DFT results

formula; space group; functional; computed lowest direct band-gap energy E_dir [eV]
LaLuCu₂O₂Te₂; No. 99; HSE06; 2.139
Na₃LiH₄Te₄; No. 1; EV93; 2.862